Q: What does r²SCAN give for the (20-1) Y8MnSc18N27 surface (C2/m) (remark: may be polar)?
A: The surface energy is 1.68 J/m².

Q: What does r²SCAN+rVV10 give for the (0001) HgBiP surface (P3m1)?
A: The surface energy is 0.50 J/m².

Q: What does r²SCAN+rVV10 give for the (110) MgCd3S4 surface (Pmn2_1)?
A: The surface energy is 0.57 J/m².

Task: estimate the r²SCAN result for the (105) surface of Ag2ZnIn2S5 (I-42d).
Answer: surface energy 0.49 J/m²

Q: What does r²SCAN give for the (111) FeCo3 surface (Pm-3m)?
A: The surface energy is 2.53 J/m².

Q: What does r²SCAN give for the (103) MnNiAl2 surface (P4/mmm)?
A: The surface energy is 1.80 J/m².

Task: estimate the r²SCAN result for the (100) Zn2SnSiP4 surface (I-4).
Answer: surface energy 0.97 J/m²

Task: estimate the r²SCAN result for the (111) surface of Pd2TiIn (Fm-3m).
Answer: surface energy 1.61 J/m²

Task: estimate the r²SCAN result for the (10-11) LaMg2Ni9 surface (R-3m).
Answer: surface energy 1.76 J/m²

Task: estimate the r²SCAN+rVV10 result for the (130) Sc2ZrO surface (Cmmm).
Answer: surface energy 1.74 J/m²

Q: What does r²SCAN give for the (001) surface of Mg4ZrTi5O16 (Cm) (remark: may be polar)?
A: The surface energy is 1.12 J/m².

Task: estimate the r²SCAN result for the (10-12) Mg2Mn3O8 surface (P6_3mc) (remark: may be polar).
Answer: surface energy 1.43 J/m²

Q: What does GGA-PBEsol give for the (201) LiRh2Si2 surface (P4/mbm)?
A: The surface energy is 1.61 J/m².

Q: What does r²SCAN give for the (100) ScPd6Sn surface (P4/mmm)?
A: The surface energy is 1.50 J/m².

Task: estimate the r²SCAN result for the (10-11) MoAlGe surface (P3_212).
Answer: surface energy 1.98 J/m²

Task: estimate the r²SCAN result for the (20-21) Hf2ZnN surface (P6_3/mmc).
Answer: surface energy 1.84 J/m²